Computed values

r2SCAN+rVV10 gives Ge3Se7 (C2) a calculated bandgap energy of 1.59 eV. Experiment gives Ge3Se7 (amorphous) an optical gap of 2.17 eV (bulk glass).